{"compound": "AlSi2P", "space_group": "R3m, #160", "method": "HSE06", "theoretical Eg^dir [eV]": 2.29, "mass per unit volume [g/cm3]": 2.32, "ΔE vs. competing phases [meV atom⁻¹]": 78}
{"compound": "TlBa2Sr2V3O12", "space_group": "P21/m, #11", "method": "HSE06", "theoretical Eg^dir [eV]": 4.40, "theoretical E_gap with SO coupling [eV]": 4.32}
{"compound": "10H-SiC", "space_group": "P3m1", "method": "r2SCANh", "theoretical Eg^dir [eV]": 4.16, "mass per unit volume [g/cm3]": 3.24, "ΔE vs. competing phases [meV atom⁻¹]": -316, "experiment": "SiC (3C, F-43m): smallest direct gap 6.0 eV (298 K); SiC (phase not stated): density 3.21 g/cm³ (platelets)"}
{"compound": "ZnSi3P2", "space_group": "I-4m2, #119", "method": "HSEsol", "theoretical Eg^dir [eV]": 0.63, "mass per unit volume [g/cm3]": 3.06}
{"compound": "zinc silicon arsenide", "space_group": "P-4m2, #115", "method": "HSE06", "theoretical Eg^dir [eV]": 0.92, "theoretical E_gap with SO coupling [eV]": 0.72, "mass per unit volume [g/cm3]": 4.67, "ΔE vs. competing phases [meV atom⁻¹]": 49, "experiment": "ZnSiAs2 (chalcopyrite, I-42d): smallest direct gap 2.12 eV (300 K, A transition, pseudodirect material), band gap 1.7 eV (300 K, direct), density 4.7 g/cm³"}
{"compound": "SrCaVMoO6", "space_group": "P42, #77", "method": "r²SCAN", "theoretical Eg^dir [eV]": 0.26}
{"compound": "La2IrO6", "space_group": "P21/c", "method": "HSE06", "theoretical Eg^dir [eV]": 2.02, "theoretical E_gap with SO coupling [eV]": 1.88}
{"compound": "GeBr2Cl2", "space_group": "F-43m, #216", "method": "r2SCAN+D4", "theoretical Eg^dir [eV]": 2.87, "theoretical E_gap with SO coupling [eV]": 2.78}
{"compound": "MgBeGe2As4", "space_group": "I-4", "method": "r²SCAN", "theoretical Eg^dir [eV]": 1.13}
{"compound": "Ru3RhSb9Te3", "space_group": "R3, #146", "method": "r²SCAN", "theoretical Eg^dir [eV]": 0.37}
{"compound": "NaTa3Ir3CuSn2Sb2", "space_group": "R3m, #160", "method": "HSE06", "theoretical Eg^dir [eV]": 1.20}
{"compound": "LaTiSiO4N", "space_group": "Cc, #9", "method": "HSE06", "theoretical Eg^dir [eV]": 3.28, "theoretical E_gap with SO coupling [eV]": 3.24}